W(110) (clean surface), surface W atom (bonded to 10 W, and to O of the adsorbate; 0.1 Å above the adsorbate-free surface's top heavy atom; one of 3 alike) beside reacted NO (split into N (on W) and O (on W)), 0.88 nm⁻² coverage by r2SCAN on r2SCAN+rVV10 geometries (remark: other products may be lower) -> initial-state Bader charge of W (no core hole) 0.32 e, Bader charge on W in the core-hole state, including the charge of the hole -0.23 e, spread of the W 4f7/2 initial-state shifts across like atoms (highest minus lowest) 0.29 eV